Calculated properties

compound & system & method & remark & infrared band strength per cell for out-of-plane polarisation [km/mol] \\
\hline
uncovered (0001) face of ruthenium & band of the rock of CH3 bonded to N (the highest in wavenumber of 3 such; one mode per cell) at the reacting site before the step NMe2* + H* → HNMe2 (earlier: HNMe2 dissociates at a bond to H), 1.0 nm² supercell & r2SCAN+rVV10 & not checked against measurements & 5.7 \\